First-principles data

Formula; Symmetry; Method; λ_dip (reflectance) [nm]; dip reflectivity R_dip [%]
SmAgAs₂; #129; DFT (r2SCAN); 410; 37